Simulation summary

crystal; case; functional; remark; potential energy (relative to the slab at rest and the projectile far away) [eV]
graphite(0001); one impact of a neutral 48 eV Ar atom, incident along the normal, aimed at a point 0.1 Å from the highest C atom, on a line that passes 0.10 Å from C at the top and 1.36 Å from C at the top, slab at 0 K, at the moment of the greatest force on the projectile; r²SCAN; "not checked against measurements; one trajectory, not a mean"; 21.99
bare Pt(111) surface; one impact of a neutral 6.8 eV Xe atom, incident axis tilted 45° from the surface normal, two top-layer Pt atoms 1.61 and 1.20 Å off axis, slab T = 0 K, at the time step of largest force on the projectile; RPBE on r²SCAN geometries; "not checked against measurements; one trajectory, not a mean"; 2.38
bare W(100) surface; one impact of a neutral 15 eV He atom, incident along the normal, on a line that passes 0.35 Å from W 1.5 Å below the top and 1.87 Å from W 3.1 Å below the top, slab at 0 K, at the moment of the greatest force on the projectile; r²SCAN+rVV10 on r²SCAN geometries; "not checked against measurements; one trajectory, not a mean"; 13.14
pristine (-111) facet of m-HfO2; one impact of a neutral 75 eV Ar atom, incident along the normal, aimed at a point 0.1 Å from the highest Hf atom, on a line that passes 1.69 Å from O at the top and 0.10 Å from Hf 0.9 Å below the top, slab at 0 K, at the moment of the greatest force on the projectile; r²SCAN; "not checked against measurements; the pseudopotentials make the closest collision's repulsion too high; one trajectory, not a mean"; 62.11
bare Cu(111); one impact of a neutral 5 eV O atom, incident along the normal, aimed at a point 0.1 Å from the highest Cu atom, on a line that passes 0.10 Å from Cu at the top and 1.36 Å from Cu 2.1 Å below the top, slab at 0 K, at the moment of the greatest force on the projectile; r²SCAN; "not checked against measurements; one trajectory, not a mean"; 3.84
bare Mo(110) surface; one impact of a neutral 25 eV H atom, incidence: normal, aim offset: 0.1 Å from the highest Mo, impact parameters: 0.10 Å (Mo, top) and 1.47 Å (Mo, 2.1 Å below top), slab: 0 K, frame: max. force on projectile; r²SCAN+rVV10 on r²SCAN geometries; "not checked against measurements; one trajectory, not a mean; leaves out the loss to the electrons, which may be larger"; 24.62
amorphous SiO2 with 1.4 free OH groups per nm²; one impact of a neutral 15 eV Ar atom, incident along the normal, aimed at a point 0.1 Å from the highest Si atom, on a line that passes 1.28 Å from O at the top and 1.96 Å from H 0.1 Å above the top, slab at 0 K, at the moment of the greatest force on the projectile; PBEsol on r²SCAN geometries; "not checked against measurements; one trajectory, not a mean; a learned potential made the glass"; 7.04
clean Si(100) surface with the p(2×2) buckled-dimer reconstruction; one impact of a neutral 12 eV H atom, incident along the normal, aimed at a point 0.1 Å from the middle of the widest gap between the top atoms, on a line that passes 2.00 Å from Si 1.4 Å below the top and 0.10 Å from Si 2.7 Å below the top, slab at 0 K, at the moment of the greatest force on the projectile; r²SCAN; "not checked against measurements; one trajectory, not a mean"; 11.25
rearranged form of amorphous Si3N4 with NH2 and NH; one impact of a neutral 25 eV Ar atom, incident along the normal, on a line that passes 1.12 Å from N 4.2 Å below the top and 0.41 Å from Si 5.2 Å below the top, slab at 0 K, at the moment of the greatest force on the projectile; r²SCAN+rVV10 on r²SCAN geometries; "not checked against measurements; one trajectory, not a mean; a learned potential made the glass"; 8.14